compound, space group, system, method, result
Ag3 Co3 Sn2, Pmm2, under biaxial strain of -1% in the (100) plane, PBE, maximum first-shell bond length around tin 3.050 Å; relative change in the (100) interplanar spacing 0.976 %
ordered Sn0.1Si0.4Ge0.5, Cm, uniaxial [010] strain of -0.75%, PBEsol, maximum first-shell bond length around tin 2.622 Å